LDA predicts that Na$_3$VO$_4$ (trisodium vanadate) (space group Pnma) (compare: structure) has a volume in LDA of 11.72 Å³ per atom and a formation energy in LDA of -2.354 eV per atom. Experimentally, Na3VO4 (phase not stated) has a formation enthalpy of -1756 kJ/mol (298 K). LDA predicts that Pt$_5$Si$_2$ (space group I4/mcm) (compare: mixture) has a volume in LDA of 14.30 Å³ per atom and a formation energy in LDA of -0.615 eV per atom.